{"formula": "ordered Ta0.25Nb0.75W", "sg": "I4mm", "xc": "WC", "remark": "doubtful: it includes the strain energy of another functional's geometry", "excess enthalpy over a mechanical mixture of P4/nmm NbW and P4/nmm TaW [meV atom⁻¹]": -0.521}